Calculated properties

| formula | symmetry | method | density [g/cm³] | energy above competing phases [meV/atom] | cohesive energy [eV/atom] | states at Fermi level [per eV per atom] |
|---|---|---|---|---|---|---|
| Al12 Ga1 | R-3m, No. 166 | r2SCAN meta-GGA | 3.14 | 15 | 3.52 | 0.36 |